{"compound": "gas-phase protolysis TaH2(CH3O)Cp2 + CH3OH → TaH(CH3O)2Cp2 + H2", "method": "ωB97X-D3(BJ)", "first reactant's reacting Ta–H bond length [Å]": 1.76, "Mayer's bond order for the reacting tantalum-hydrogen bond in the first-listed reactant": 0.94, "atomic charge of Ta in the first reactant from Hirshfeld population analysis [e]": 0.41, "bond distance d(H–O) (reactant 2, reacting bond) [Å]": 0.96, "Mayer bond index for the H-O bond that reacts in the second reactant": 0.98}